Simulation summary

Si in Fd-3m, He_i at the core of the undissociated 60° dislocation, Burgers vector 1/2⟨110⟩, line along ⟨110⟩, glide plane (111), core structure: glide set, with a 5/7 ring and its core atoms paired along the line, one defect per 15.4 Å of line
functional: r2SCAN
remark: this method missed its lab check; the clean dislocation would itself be charged
binding energy to the dislocation in charge state 0 (positive = attractive): 0.80 eV

InP in F-43m, Fe_In substitutional defect at a 30° Shockley partial with In core, Burgers vector 1/6⟨112⟩, line along ⟨110⟩, glide plane (111), core structure: glide set, with its core atoms paired along the line, one defect per 16.7 Å of line
functional: r2SCAN
remark: this method missed its lab check in Si; includes the potential of a charged line, which depends on the cell
defect–dislocation interaction energy, attraction counted as positive, Fermi energy 0.56 eV above the valence band edge: 0.65 eV
defect–dislocation interaction energy, attraction counted as positive, Fermi energy 1.01 eV above the valence band edge: -0.03 eV

SiC in P6_3mc, P_C at the C core of the basal-plane 90° Shockley partial dislocation, 4H polytype, Burgers vector 1/3⟨1-100⟩, line along ⟨11-20⟩, glide plane (0001), core structure: glide set, with the single-period reconstruction, one defect per 12.3 Å of line
functional: HSE06 on r2SCAN geometries
remark: the same calculation in r2SCAN missed its lab check in Si; the clean core has a lower form, which was corrected for; the core shifts or is rebuilt, so it depends on the defects' spacing
defect–dislocation interaction energy, attraction counted as positive, Fermi energy 0.51 eV above the valence band edge: 1.74 eV
defect–dislocation interaction energy, attraction counted as positive, Fermi energy 2.61 eV above the valence band edge: 2.36 eV

GaAs in F-43m, H_i at the Ga core of the Lomer edge dislocation, Burgers vector 1/2⟨110⟩, line along ⟨110⟩, glide plane (001), core structure: 5/7 ring, one defect per 16.0 Å of line
functional: r2SCAN
remark: this method missed its lab check in Si; includes the potential of a charged line, which depends on the cell; the crystal between the cell's cores is strongly sheared
defect–dislocation interaction energy, attraction counted as positive, Fermi energy 0.24 eV above the valence band edge: 1.59 eV
defect–dislocation interaction energy, attraction counted as positive, Fermi energy 0.37 eV above the valence band edge: 1.59 eV